{"formula": "MnVCS", "sg": "P3m1", "case": "N substituting for C (next to 6 V), 25% N", "xc": "GGA-PBE", "DOS within ~0.4 eV of EF [states/eV per atom]": 0.684, "spin polarization P close to the Fermi level [%]": 0.85, "net magnetic moment of the simulation cell (spin only) [μB]": 7.964, "maximum atom-resolved spin moment [μB]": 2.298}
{"formula": "diamond-cubic Ge", "sg": "Fd-3m", "xc": "optB88-vdW", "DOS within ~0.4 eV of EF [states/eV per atom]": 0.036}
{"formula": "orthorhombic Cu1 Ni1 O4", "sg": "Imma", "xc": "GGA-PBEsol", "remark": "doubtful", "DOS within ~0.4 eV of EF [states/eV per atom]": 0.499, "spin polarization P close to the Fermi level [%]": 26.86}
{"formula": "cubic Co3 Ni1 Si8", "sg": "Pm-3m", "case": "copper substitutional on cobalt (CuCo), 1 out of 6", "xc": "GGA-PBEsol", "DOS within ~0.4 eV of EF [states/eV per atom]": 0.200}